According to LAK on r2SCAN geometries, a Ga atom (bonded to 5 O; 3.87 Å from the defect) at an O vacancy holding one H (charge -1; as H on metal; the missing O was bonded to 2 Ga and 1 Zn; nearest metals Ga at 1.6 Å, Zn at 1.8 Å, Ga at 3.1 Å, Zn at 3.4 Å and Ga at 3.5 Å) in amorphous gallium-zinc oxide (2:1 Ga:Zn) (remark: such values missed their lab check; a learned potential made the glass; metals trap two of the electrons) has a NQCC C_Q for Ga-71 of -13.3 MHz.

According to HSE06 on r2SCAN geometries, a Ga atom (bonded to 4 O; 2.39 Å from the defect) at interstitial H (charge -1; as H on metal; nearest metals Zn at 1.6 Å, Ga at 1.8 Å, Ga at 2.4 Å, Ga at 2.8 Å and Ga at 2.9 Å) in amorphous In-Ga-Zn oxide (In:Ga:Zn = 1:4:1) (remark: such values missed their lab check; a learned potential made the glass; usually not the lowest form at this charge; includes a lasting rearrangement of the glass) has a NQCC C_Q for Ga-71 of -6.9 MHz.